Computed values

rev-vdW-DF2 with spin-orbit coupling run on 4-layer GaSe stack with AbbA BccB AbbA BaaB stacking, stacking listed bottom to top, anions in uppercase (remark: not checked against measurements) finished: layer-resolved CBM weight (layer 1, numbered bottom to top) = 21 %, layer-resolved CBM weight (layer 2, numbered bottom to top) = 29 %, layer-resolved CBM weight (layer 3, numbered bottom to top) = 29 %, layer-resolved CBM weight (layer 4, numbered bottom to top) = 21 %